Computed values

Crystal, Space group, Functional, Film extinction coefficient at 248 nm, Real part of the film's complex refractive index at 248 nm
GaOsO4, P21/c, "r2SCAN with the gap of HSE06, with independent particles", 1.31, 2.14